formula; symmetry; theory; remark; highest-frequency Γ mode without LO–TO splitting [1/cm]
TaSn3S4Se4; P3m1; rVV10; without LO-TO splitting; 326